Computed values

compound & symmetry & case & theory & remark & result \\
\hline
an As dangling bond (backed by two Ga and one In) with added F near the interface of Al2O3 on In0.5Ga0.5As(110) & - & 1.0 Å into the In0.5Ga0.5As from interface 2, the lower (110) face of In0.5Ga0.5As against Al2O3 & HSE06 & one site in one model; a metastable level; a lower structure may be missing; the passivant also bonds to other atoms; the passivant doesn't stay bonded at the defect; the defect moves or rebonds away from this site; its depth differs with its charge; this method missed its lab check & Fermi level position above the In$_{0.5}$Ga$_{0.5}$As VBM where the stable charge state changes between 0 and -1 0.36 eV \\
gaseous MoBr4 & - & - & ωB97M-V//ωB97X-D3(BJ) & the singlet is spin-contaminated, so the true gap may be twice this & singlet–triplet energy difference (singlet minus triplet) 33.7 kJ/mol \\
copper (Cu) & Fm$\bar{3}$m & pair of substitutional aluminum (replacing copper) and interstitial hydrogen atoms, cell with 108 lattice sites, defect–defect distance 3.14 Å, 3 bridging host atoms, H 6-fold coordinated to Cu & r2SCAN & - & d$_{min}$(H-Cu) 1.82 Å \\
Ta & Im-3m & free-standing 2.98 nm thick (100) film, 18 atomic layers & PBEsol + non-self-consistent spin-orbit coupling on rescaled r2SCAN geometries & - & electronic density of states at the Fermi energy, N(E$_{F}$) 1.09 states/(eV atom) \\
bare TiN(100) & - & reaction AlMe2(OiPr) → AlMe(OiPr)* + Me* (AlMe2(OiPr) = isopropoxodimethylaluminium), 1.16 nm² cell & RPBE//r2SCAN+rVV10 & not checked against measurements & reaction energy from the separated reactants to the adsorbed products 0.54 eV \\
anion-substituted WZ Al$_{0.67}$Sc$_{0.33}$N ([P] = 2.08% of anions) & - & zero stress, one Al$_{32}$Sc$_{16}$PN$_{47}$ special quasirandom structure (SQS), single-domain & PBEsol & the same calculation in r2SCAN+rVV10 missed its lab check & piezo coefficient d33 25.8 pm/V; piezo coefficient d31 -9.2 pm/V; piezo coefficient d15 -2.6 pm/V; d33,f (clamped film, along c) 13.66 pm/V \\
aqueous cleavage of the Hf-O bond of Hf(OH)3-OTi(OH)3 (a cluster model of doped or mixed HfO2) by H3PO4 & - & 3 additional explicit waters, etchant concentration 1 mol/L, via initial coordination of the entering group to the metal & PBE0-D3(BJ)/SMD//B3LYP-D4 & this method missed its lab check; includes the metal's uptake of water; the metal may hold too few waters; forms with a further bridge, which can be much lower, were left out & Gibbs energy ΔG of the post-reactive complex relative to the reactants at infinite separation (25 °C) -63.8 kJ/mol \\
wurtzite AlN with Lu on 41.7% of the cation sites & - & stress-free, one quasi-random Al28Lu20N48 cell, uniform polarization reversal through the layered hexagonal structure & LDA & not checked against measurements & polarisation switching barrier 93.8 meV per formula unit; end-point energy difference of the switching path (final minus initial) at fixed dopant arrangement -5.7 meV per formula unit; half of the polarisation reversal 2P_s along the c-axis 102.8 μC cm⁻² \\
amorphous Si$_{3}$N$_{4}$, surface groups: 4.3 NH$_{2}$/nm² + 4.3 NH/nm² & - & HfCl4 adsorbed on a full inhibitor layer of acetic acid (bound by AcOH + NH2* → C2H3O2* + NH3; 4.3 per nm²), less one molecule per cell,, simulation cell cross-section 1.16 nm² & ωB97M-V//r2SCAN+rVV10 & not checked against measurements; one patch of a glass that a learned potential made; the slab has a lower form & non-dissociative adsorption energy (negative if bound) -2.32 eV \\
the reactant complex of the gas-phase reaction MoO2Br2 + Si(OH)(CH3)(OSiH3)2 → MoO(OSi(CH3)(OSiH3)2)(OH)Br2 & - & singlet; second reactant: a molecular model of a silanol beside a methyl; surface modeled: a low-k organosilicate & r2SCAN-D4//ωB97X-D3(BJ) & not checked against measurements & enthalpy at 298 K with respect to the infinitely separated reactants -38.7 kJ/mol \\
[Ga(NH$_{3}$)$_{2}$(H$_{2}$O)$_{4}$]3+ = [Ga(NH$_{3}$)$_{2}$(OH)(H$_{2}$O)$_{3}$]2+ + H+ (aqueous) & - & - & PBE0-D3(BJ)/SMD//B3LYP-D4 with no outer waters and a literature proton hydration energy & the same calculation in ωB97M-V/SMD missed its lab check; the method's mean absolute error on like measurements is 4.1 log units & acid ionization constant (pK_a) at 25 °C -0.2 \\
thermal ALD of molybdenum on Mo(110) with Mo(PF$_{3}$)$_{6}$ as the precursor, followed by NH$_{3}$ and then H$_{2}$ & - & doses: 10 Pa for 2 s then 100 Pa for 10 s then 100 Pa for 10 s, with 5 s purges & a mean-field microkinetic model on optB88-vdW//rev-vdW-DF2 (worse than guessing on published processes) & this model missed its lab check; no growth of Mo, with solid Mo2N favoured; that may be false, as this functional puts deposition too far uphill & net per-cycle Mo growth at 400 °C 0.00 atoms/nm² \\
the reaction CH3CNCH2* → CH3CNCH* + H* on Al/Ir-terminated IrAl(110) & - & - & harmonic transition-state theory on r2SCAN+rVV10//rev-vdW-DF2 & the same calculation in rev-vdW-DF2 missed its lab check on barriers & log10 k$_{fwd}$ (s⁻¹) at 200 °C 11.1; log10 k$_{fwd}$ (s⁻¹) at 300 °C 11.6; log10 k$_{fwd}$ (s⁻¹) at 400 °C 11.9; 300 °C reverse rate constant per site at unit coverages, log10(k/s⁻¹) 4.5 \\
perovskite SrTiO$_{3}$:Sn (4 Sn_Ti per 8 f.u.) & - & one quasi-random cell, stress-free, space group Cc & r2SCAN+rVV10 & not checked against measurements & Δr$_{max}$(O) from the ideal site 0.48 Å \\
gas-phase ligand exchange NbH3Cp2 + SiH3N(CH3)2 → NbH2(N(CH3)2)Cp2 + SiH4 & - & - & ωB97X-D3(BJ) & - & length of the reacting Nb–H bond in the first reactant 1.74 Å; Mayer bond order of the first reactant's reacting niobium–hydrogen bond 0.85; Nb partial charge in the first reactant (Hirshfeld scheme) 0.41 e; second reactant's reacting Si–N bond length 1.72 Å; Mayer bond order of the second reactant's reacting silicon–nitrogen bond 1.11; Hirshfeld partial charge on the Si atom of the second reactant 0.34 e \\
the reaction AlH(CH3)2Br* → Al(CH3)2Br* + H* on Al-terminated γ-TiAl(110) & - & - & r2SCAN+rVV10//rev-vdW-DF2 & the same calculation in rev-vdW-DF2 missed its lab check; a bond is so stretched that an adsorbate may be little more than its pieces; the saddle has no imaginary mode on a rigid slab; the slab's lower magnetic state isn't used & intrinsic activation energy of the surface step, from the adsorbed reactant 0.01 eV \\
amorphous SiO$_{2}$ with 4.1 OH groups/nm² & - & O atom (in a molecule with no bond to the surface; bonded to C; one of 2 alike) of intact adsorbed CoCp(CO)2, 0.69 nm⁻² coverage & r2SCAN on r2SCAN+rVV10 geometries & one small patch, and a learned potential made the glass; the surface is metastable, as it has a lower form & Bader atomic charge q(O) in the electronic ground state -1.14 e; QTAIM charge of O in the presence of the core hole, including the hole's charge -0.67 e; Bader electrons gained by the adsorbate upon core-hole creation (overestimates the charge transfer) 0.05; initial-state O 1s CLS range over like atoms (max − min) 0.20 eV \\
C interstitial at SiO$_{2}$/4H-SiC interfaces on the two polar faces & - & 0.7 Å into the 4H-SiC from interface 2, the C face, (000-1), of 4H-SiC against SiO2, bonded to 1 C + 3 Si at charge +2, bonded to 1 C + 1 H + 2 Si at charge -2 & HISS & one site in one model; the defect moves or rebonds away from this site; its depth differs with its charge; the same calculation in HSE06 missed its lab check & defect level (0/-1) above E$_{V}$ of 4H-SiC 2.80 eV \\
gas-phase abstraction pathway from RhH(CO)$_{4}$ + H to Rh(CO)$_{4}$ + H$_{2}$ & - & - & transition-state theory with Eckart tunneling on ωB97M-V//ωB97X-D3(BJ) & not checked against measurements & log₁₀ reaction probability per collision (100 °C, high-pressure limit) -2.4; log₁₀ reaction probability per collision (200 °C, high-pressure limit) -2.3; log₁₀ reaction probability per collision (300 °C, high-pressure limit) -2.2; log₁₀ reaction probability per collision (400 °C, high-pressure limit) -2.1 \\
dissociation of CClI$_{3}$ into CI$_{3}$ and Cl in the gas phase & - & - & CCSD(T)//ωB97X-D3(BJ) & not checked against measurements & bond dissociation energy (BDE) at 0 K 2.75 eV \\
C54 TiSi2 & Fddd & vanadium (V, which isn't a vacancy) on Ti's site next to a vacancy of Ti, in the lowest form on its migration path & PBEsol & a rival form or path lies close; not checked against measurements & lowest principal elastic dipole moment (positive sign: defect expands the lattice) -10.2 eV; P$_{2}$, elastic dipole tensor eigenvalue with P$_{1}$ ≤ P$_{2}$ ≤ P$_{3}$ (positive for expansion) -7.3 eV; P$_{1}$ (elastic dipole principal values ordered P$_{1}$ ≥ P$_{2}$ ≥ P$_{3}$, positive for dilatation of the crystal) -5.5 eV \\
polar Pca2₁ phase of ZrO$_{2}$ with 6.25 cat.% Si & - & zero external stress, random alloy modelled by one Zr$_{30}$Si$_{2}$O$_{64}$ SQS & r2SCAN+rVV10 & - & Bader charge of Si (average) 3.30 e; Bader charge of Zr (average) 2.69 e; Bader charge of O (average) -1.36 e \\
oxygen vacancy in amorphous In–Ga–Zn–O (In:Ga:Zn = 1:2:1) & - & sample-averaged, E$_{F}$ = CBM, ½O$_{2}$ reference & r2SCAN & a learned potential made the glass; not checked against measurements & formation energy of the energetically most favourable site, charge +2 2.17 eV; formation energy of the energetically most favourable site, charge 0 2.75 eV \\
Rh & Fm-3m & Ti on Rh's site at the 1/2⟨110⟩ 60° dislocation, Burgers vector 1/2⟨110⟩, line along ⟨110⟩, glide plane (111), one defect per 8.0 Å of line & PBEsol & the same calculation in r2SCAN missed its lab check in other metals & defect–dislocation binding energy, positive for attraction 0.30 eV \\